First-principles data

Ba4SSe3 in P4/mmm
functional: HSEsol
theoretical bandgap energy: 2.74 eV

half-Heusler BiErPt
functional: rVV10+U
magnetic moment per atom: 1.01 μ_B/atom

FeLa$_2$O$_6$Ti in P2$_1$/c
functional: DFT-PBEsol
magnetic moment per atom: 0.40 μ_B/atom

H$_6$LiNa$_2$Rh in Fm-3m
functional: vdW-DF3-opt1
ΔH$_f$: -0.43 eV/atom